Within r2SCAN+U, tetragonal nickel(II) niobate (NiNb<sub>2</sub>O<sub>6</sub>) (space group No. 136) is found to have a largest atom-resolved magnetic moment of 1.70 μB, a saturation magnetization of 0.00 T and a magnetic energy difference ΔE = E<sub>other</sub> − E<sub>FM</sub> (lowest-energy other order) of -4 meV per magnetic atom.